CaAl2Ge2 in P-3m1 / r²SCAN / lowest plasma frequency of any direction 0.56 eV / highest plasma frequency of any direction 1.03 eV / plasma frequency along a 1.03 eV / plasma frequency along b 1.03 eV / plasma frequency along c 0.56 eV / root-mean-square Fermi velocity 3.48 10⁵ m/s
orthorhombic AgGaS5Zn3 in C2221 / r²SCAN+U, scaled to measurement / energy of Mn²⁺'s emission from r2SCAN+U 2.10 eV
trigonal GeHf36P17Sn18 in P-3m1 / r²SCAN / volume 20.6 Å³/atom
olivine AsLiNiO4 / r²SCAN / net magnetic moment 0.00 μB/atom